amorphous In-Zn oxide (In:Zn = 1:1), O atom (bonded to 3 In and 1 Zn at 2.06 to 2.30 Å), defect-free, quenched sample 6 / LAK on r2SCAN geometries (remark: such values missed their lab check; a learned potential made the glass) / electric quadrupole coupling constant C_Q of the O-17 nucleus -1.76 MHz